Computed values

At the r2SCAN+rVV10 level, a surface O atom (bonded to 2 Zr, and to Al of the adsorbate; accepting an H bond from O; 0.2 Å below the adsorbate-free surface's top heavy atom) beside the adsorbed product of the step O-H* + AlEt3 → O-AlEt2* + C2H6 on hydroxylated monoclinic ZrO2(001), with 7.5 bridging OH per nm² (coverage 0.93 per nm²) (remark: the product may have lower forms) shows a shortest bond length O-Zr of 2.03 Å, a longest bond length O-Zr of 2.14 Å, a bond length O-Al (to the adsorbate) of 1.86 Å and a hydrogen-bond length from H to its acceptor (accepted from O) of 2.12 Å.